| crystal | space group | case | measured | method | remark | ΔH_f [eV atom⁻¹] |
|---|---|---|---|---|---|---|
| Sr2MgCd3Sb2Bi2 | Cm | - | - | PET-OMat-S (machine-learned potential) | - | -0.48 |
| tetragonal Mg4Ag5Bi | P4/mmm | - | - | DFT (LDA) | doubtful: it includes the strain energy of another functional's geometry | -0.17 |
| rhombohedral Rb3K2CuAs2 | R-3m | - | - | optB88-vdW | - | -0.44 |
| tetragonal ordered ZnSe0.2Te0.8 | I-4m2 | - | - | DFT (r2SCAN) | - | -0.61 |
| triclinic WReS4 | P-1 | - | - | rev-vdW-DF2 | doubtful: it includes the strain energy of another functional's geometry | -0.74 |
| Ba2In2AsP | Pmn21 | - | - | DFT (r2SCAN) | - | -0.98 |
| monoclinic Ni3In4 | C2/m | - | - | WC | doubtful: it includes the strain energy of another functional's geometry | -0.06 |
| Co2Pd3Si10 | Immm | - | - | PET-OMat-S (machine-learned potential) | - | -0.31 |
| tetragonal Pd2AgZn | P4/mmm | - | - | MACE-MPA-0 (machine-learned potential) | - | -0.35 |
| MgTi4InN2 | P-6m2 | - | - | DFT (r2SCAN) | - | -1.12 |
| orthorhombic TiTa | Cmmm | - | - | hybrid DFT (HSE06) | doubtful: it includes the strain energy of another functional's geometry | 0.12 |
| rhombohedral NiAg2Cu5 | R3m | - | - | N12 | doubtful: it includes the strain energy of another functional's geometry | 0.11 |
| orthorhombic ZrSe2 | Pca21 | - | - | DFT (r2SCAN) | - | -1.43 |
| monoclinic Ti4W | P21/m | - | - | SevenNet-0 (machine-learned potential) | - | -0.12 |
| monoclinic BaSrLaO3 | C2/c | - | - | r2SCAN+rVV10 | doubtful: it includes the strain energy of another functional's geometry | -3.02 |
| monoclinic In4AsNSb2 | Pm | - | - | PET-OMat-S (machine-learned potential) | - | 0.04 |
| tetragonal MgPd4Ag4 | I4/mmm | - | - | WC | doubtful: it includes the strain energy of another functional's geometry | -0.18 |
| orthorhombic ordered In0.4Ga0.6As0.4Sb0.6 | Imm2 | - | - | MACE-MPA-0 (machine-learned potential) | - | -0.18 |
| monoclinic Rb2Li2PbO4 | C2/m | - | - | DFT (PBEsol) | - | -1.47 |
| monoclinic MnGeSe4 | P2/m | two-dimensional structure, 1L | - | r2SCAN+rVV10 | - | -0.37 |
| HfNbCSn | P63mc | - | - | DFT (PBEsol) | - | -0.68 |
| gahnite (ZnAl2O4) | - | - | formation enthalpy -2067 kJ/mol (cubic) | r2SCAN+D3(BJ) | doubtful: it includes the strain energy of another functional's geometry | -2.98 |
| P4Se3S3 | P21 | - | - | rev-vdW-DF2 | doubtful: it relaxed to a cell whose proportions differ from the given one's by over 8% | -0.14 |
| triclinic ordered Sn0.75Si0.25STe | P1 | - | - | rev-vdW-DF2 | - | -0.25 |